{"formula": "a-InGaO (In:Ga = 1:5)", "case": "Ga atom (bonded to 4 O; to 5 O without the defect; 3.48 Å from the defect) at an O vacancy (charge +2; the missing O was bonded to 1 In and 2 Ga; nearest metals Ga at 2.1 Å, Ga at 2.3 Å, In at 2.4 Å, Ga at 3.1 Å and Ga at 3.2 Å)", "xc": "LAK on r2SCAN geometries", "remark": "such values missed their lab check; a learned potential made the glass; includes a lasting rearrangement of the glass", "⁷¹Ga NMR quadrupolar coupling parameter C_Q [MHz]": 33.9}
{"formula": "InGaZnO₄ with an amorphous structure", "case": "Ga atom (bonded to 3 O and 1 H; to 4 O without the defect; 1.44 Å from the defect) at an O vacancy with one H 2.4 Å away (charge -1; as H on metal; the missing O was bonded to 3 In and 1 Ga; the metals nearest to the vacant site are Ga at 1.4 Å, In at 1.9 Å, In at 2.1 Å, In at 2.5 Å and Ga at 3.4 Å)", "xc": "LAK on r2SCAN geometries", "remark": "such values missed their lab check; a learned potential made the glass; it may ionize in a larger cell; metals trap two of the electrons, and in HSE06 such forms are almost never as stable as charge +1", "⁷¹Ga NMR quadrupolar coupling parameter C_Q [MHz]": 7.3}
{"formula": "a-GaZnO (Ga:Zn = 1:1)", "case": "Ga atom (bonded to 4 O; 3.14 Å from the defect) at interstitial H (charge -1; as H on metal; nearest metals Ga at 1.5 Å, Zn at 2.1 Å, Ga at 2.7 Å, Zn at 2.9 Å and Ga at 3.1 Å)", "xc": "r2SCAN meta-GGA", "remark": "such values missed their lab check; a learned potential made the glass; usually not the lowest form at this charge; includes a lasting rearrangement of the glass", "⁷¹Ga NMR quadrupolar coupling parameter C_Q [MHz]": -11.5, "asymmetry parameter of the nuclear quadrupole interaction": 0.43}
{"formula": "amorphous In-Ga-Zn oxide (In:Ga:Zn = 1:4:1)", "case": "Ga atom (bonded to 4 O at 1.83 to 1.95 Å) (the 3rd highest in coupling of 3 such), defect-free, quenched sample 7", "xc": "r2SCAN with semicore states", "remark": "such values missed their lab check; a learned potential made the glass; the sign means little, as η is near 1", "⁷¹Ga NMR quadrupolar coupling parameter C_Q [MHz]": 17.7}
{"formula": "amorphous phase of In-Ga-Zn-O with 2:3:1 cation stoichiometry", "case": "Ga atom (bonded to 4 O at 1.80 to 1.86 Å) (the higher in coupling of 2 such), quenched, defect-free, sample ID 7", "xc": "LAK on r2SCAN geometries", "remark": "such values missed their lab check; a learned potential made the glass", "⁷¹Ga NMR quadrupolar coupling parameter C_Q [MHz]": 18.6}
{"formula": "a-GaZnO (Ga:Zn = 5:1)", "case": "Ga atom (bonded to 4 O and 1 H; to 4 O without the defect; 1.75 Å from the defect) at an O vacancy holding two H (charge 0; as two H on metals; the missing O was bonded to 3 Ga; nearest metals Ga at 1.7 Å, Ga at 1.9 Å, Ga at 2.3 Å, Ga at 3.3 Å and Ga at 3.4 Å)", "xc": "LAK on r2SCAN geometries", "remark": "such values missed their lab check; a learned potential made the glass", "⁷¹Ga NMR quadrupolar coupling parameter C_Q [MHz]": -18.7}
{"formula": "amorphous Ga-Zn oxide (Ga:Zn = 2:1)", "case": "Ga atom (neighbours O at 1.80, 1.83 and 1.91 Å; H at 1.68 Å; nearest metal Ga at 2.71 Å; 1.68 Å from the defect) at an O vacancy holding one H (charge +1; as H on metal; the missing O was bonded to 3 Ga; nearest metals Ga at 1.6 Å, Ga at 2.2 Å, Ga at 2.7 Å, Zn at 3.2 Å and Ga at 3.5 Å)", "xc": "r2SCAN meta-GGA", "remark": "such values missed their lab check; a learned potential made the glass; the sign means little, as η is near 1", "⁷¹Ga NMR quadrupolar coupling parameter C_Q [MHz]": -17.8, "asymmetry parameter of the nuclear quadrupole interaction": 0.96}
{"formula": "amorphous In-Ga oxide (In:Ga = 1:1)", "case": "Ga atom (bonded to 6 O at 1.86 to 2.21 Å), defect-free, quenched sample 6", "xc": "LAK on r2SCAN geometries", "remark": "such values missed their lab check; a learned potential made the glass", "⁷¹Ga NMR quadrupolar coupling parameter C_Q [MHz]": -22.3}